formula	symmetry	case	method	remark	result	experiment
RbCdYBr5Cl	P1	[001] axis strained by +2%, remaining dimensions unchanged	TASK	-	calculated energy gap 5.07 eV	-
NaBeP	P-6m2	-	PET-OMAD-S (machine-learned potential)	-	lowest q = 0 optical phonon frequency ν_opt (minus sign if imaginary) 152.9 1/cm; mean phonon thermal conductivity κph at a temperature of 300 K 15.15 W/m·K; 300 K lattice thermal conductivity (LTC) transverse to the c axis 20.01 W/m·K; phonon thermal conductivity along the c-axis at 300 K 5.438 W/m·K; average κL at 300 K (isotopically pure) 15.15 W/m·K	-
ZnZrF6	R-3	-0.8% uniaxial strain along [0001]	PET-OMAD-S (machine-learned potential)	-	average volume per atom 16.2 A^3/atom	-
Ta2Nb3Mn	R-3m	-	r2SCAN+rVV10	-	average volume per atom 17.1 A^3/atom	-
BSe	P-3m1	-	rev-vdW-DF2	-	energy relative to the R-3m phase 3.32 meV/atom	-
TiMo2N	P4/nmm	-	r2SCAN	-	density of states N(E) averaged over approximately EF ± 0.2 eV 0.574 states/eV per atom	-
Sc2Hf3N4	P-3m1	-	PET-OMAD-S (machine-learned potential)	-	lowest q = 0 optical phonon frequency ν_opt (minus sign if imaginary) 68.26 1/cm	-
Ti3ZrRu4	Pmmm	on the lattice of Ti3NbRu4	r2SCAN	-	λ 0.150; electron mean free path at 300 K 32.29 nm	-
RhSn	P6_3/mmc	-	BEEF-vdW	without LO-TO splitting	highest Γ-point phonon frequency 191 1/cm	-
δ-AuSn	P63/mmc	-	GAM	without LO-TO splitting	highest Γ-point phonon frequency 123 1/cm	-
LaTiSi3	P63/mmc	-	PBEsol	without LO-TO splitting	highest Γ-point phonon frequency 438 1/cm	-
B4Al3NP6	R3m	-	r2SCAN	-	lowest q = 0 optical phonon frequency ν_opt (minus sign if imaginary) 72.88 1/cm	-
CuBrCl	P2_1/m	with the lattice vectors of AgBrCl	rVV10+SOC	-	total magnetic moment per atom 0.28 Bohr magnetons per atom	-
Ta4CoSi	I422	-	LDA	-	average volume per atom 15.2 A^3/atom	-
ordered Sc0.5In0.25Al0.25N	R-3m	+0.75% (0001) biaxial strain	rMS-RPBEl	-	average volume per atom 11.3 A^3/atom	-
trimagnesium dinitride	R-3c	-	MACE-MPA-0+D3(BJ) (machine-learned potential)	-	heat of formation -0.88 eV per atom	Mg3N2 (cubic, Ia-3): formation enthalpy -461 kJ/mol
BaLaPt2Zn2	P-3m1	-	HSE06	-	elastic stiffness c44 16.21 GPa; Poisson's ratio νH in the Hill approximation 0.403; longitudinal sound velocity vl (polycrystalline) 3.009 km s⁻¹; transverse elastic wave velocity in the polycrystal 1.213 km s⁻¹; Debye temperature from elastic wave velocities 140.6 K	-
Na2SrSbF	P4/mmm	-	AK13	-	conduction-band effective mass 0.32 m0	-
ordered In0.75Ga0.25P0.75As0.25	Amm2	-	HSE06	-	calculated energy gap 1.19 eV	-
scandium monogermanide	Cmcm	[001]–[100] shear strain: +3%	HISS	-	density of states N(E) averaged over approximately EF ± 0.2 eV 0.365 states/eV per atom; Fermi velocity averaged over the Fermi surface 6.211 10⁵ m/s; strain energy 5.854 meV/atom; stress in shear 3.320 GPa	-
ordered Ca3In0.5Ga0.5O	Fm-3m	at p = 4 GPa	N12	-	density of states N(E) averaged over approximately EF ± 0.2 eV 0.711 states/eV per atom	-
Y2AgSn	P4/mmm	-	r2SCAN	-	density of states N(E) averaged over approximately EF ± 0.2 eV 0.883 states/eV per atom; Fermi velocity averaged over the Fermi surface 2.966 10⁵ m/s; direction-averaged Drude plasma frequency 3.469 eV; ħω_p,ab 3.594 eV; intraband plasma frequency ωp (E ∥ c) 3.205 eV; ⟨ρλ⟩ (orientational average) 14.30 10⁻¹⁶ Ω m²	-
WAl2Cu	P4/mmm	-	PBEsol	-	elastic stiffness c33 202.2 GPa; elastic stiffness c44 69.42 GPa; Poisson's ratio νH in the Hill approximation 0.342; longitudinal sound velocity vl (polycrystalline) 5.207 km s⁻¹; transverse elastic wave velocity in the polycrystal 2.550 km s⁻¹; Debye temperature from elastic wave velocities 353.3 K	-
NiSi2P3	Imm2	[100] axis strained by +3%, remaining dimensions unchanged	LDA	doubtful	strain energy 8.930 meV/atom	-